* hydroxylated anatase TiO₂(001), with 4.7 terminal OH per nm², after replacing 1.6 OH per nm² by Br, reaction OH(surface) + HBr(g) → Br(surface) + H2O(g), 1.28 nm² cell: RPBE//r2SCAN+rVV10 (remark: not checked against measurements; a rebuilt layer, which a real surface needn't reach) mean reaction energy (from zero up to this coverage) -0.02 eV, mean reaction energy (from 0.8 per nm² up to this coverage) 0.08 eV
* initially bare amorphous HfO2, after replacing 2.5 O per nm² by 2 F each, reaction O(surface) + 2 HF(g) → 2 F(surface) + H2O(g), 1.20 nm² cell: HSE06//r2SCAN+rVV10 (remark: not checked against measurements; a rebuilt layer, which a real surface needn't reach; one patch of a glass that a learned potential made) mean reaction energy (from zero up to this coverage) -2.26 eV, mean reaction energy (from 0.8 per nm² up to this coverage) -1.97 eV
* InP(110) + 20.4 F/nm² (adsorbed on the bare surface), reaction F(g) → F(surface), 1.47 nm² cell: RPBE//r2SCAN+rVV10 (remark: r2SCAN+rVV10 missed its lab check on metals; a rebuilt layer, which a real surface needn't reach) mean reaction energy (from zero up to this coverage) -3.99 eV
* Cl-covered Ag(100) at a coverage of 12.0 Cl atoms/nm², starting from the clean surface, reaction Cl(g) → Cl(surface), 1.33 nm² cell: r2SCAN+rVV10 (remark: this method missed its lab check; a rebuilt layer, which a real surface needn't reach) mean reaction energy (from zero up to this coverage) -2.97 eV